DFT results

crystal, case, theory, remark, "transition-state destabilization relative to the clean surface, both energies referenced to the gas (positive = less stable) [eV]"
the reaction Si2H6* → SiH3SiH2* + H* on Co/Si-terminated CoSi(100) precovered with 1.9 (EtCp) per nm², 1.56 nm² cell, optB88-vdW//rev-vdW-DF2, the same calculation in rev-vdW-DF2 missed its lab check on clean surfaces' barriers; the clean surface's value is doubtful; the clean surface's cell may differ in width, -0.10